At the vdW-DF3-opt1 level, alpha-Sn in Fd-3m shows a density of states N(E) averaged over approximately E$_{F}$ ± 0.4 eV of 0.099 states/eV per atom.